Simulation summary

| Formula | Symmetry | Case | Theory | Result |
|---|---|---|---|---|
| cubic TiNiAl2 | Fm-3m, no. 225 | - | PBEsol | density of states within about 0.2 eV of the Fermi level 1.058 states/eV per atom; mean Fermi velocity 2.024 10⁵ m/s; largest spin moment on one atom 0.000 μB |
| γ-TiH | P42/mmc | +2.4% biaxial strain in the (001) plane, other dimensions held | r2SCAN | density of states within about 0.2 eV of the Fermi level 0.513 states/eV per atom; mean Fermi velocity 2.709 10⁵ m/s; energy relative to the unstrained cell 9.314 meV/atom; mean in-plane stress, positive in tension 6.292 GPa |
| tetragonal Pb2RuTaO6 | P4/mmm, no. 123 | under uniaxial strain of +2% in the [001] direction | LDA | density of states within about 0.2 eV of the Fermi level 0.355 states/eV per atom; spin polarisation near the Fermi level -22.27 %; largest spin moment on one atom 0.576 μB |
| tetragonal CuSn3O4 | P4mm, no. 99 | under biaxial strain of -1% in the (001) plane | rev-vdW-DF2 | density of states within about 0.2 eV of the Fermi level 0.207 states/eV per atom; energy relative to the unstrained cell 2.125 meV/atom; mean in-plane stress, positive in tension -1.975 GPa |